| Crystal | Symmetry | Method | Result |
|---|---|---|---|
| GdNiSn | Pnma | r2SCAN meta-GGA | Gd spin moment magnitude (with SOC) 7.08 Bohr magnetons |
| Ba$_2$NpO$_5$ | C2/c | r2SCAN meta-GGA | Np spin moment magnitude (with SOC) 0.90 Bohr magnetons |
| FeTaTe$_4$ | Pmn2$_1$ | r²SCAN+rVV10 | Fe spin moment magnitude (with SOC) 1.93 Bohr magnetons; Ta spin moment magnitude (with SOC) 0.17 Bohr magnetons |
| K$_2$HgAcF$_8$ | P-1 | r2SCAN meta-GGA | Hg spin moment magnitude (with SOC) 0.32 Bohr magnetons; total spin moment (SOC included) 0.97 μB per formula unit |